{"compound": "Ir13Fe3", "space_group": "Amm2, #38", "method": "r2SCAN", "cell volume per atom [Å³/atom]": 14}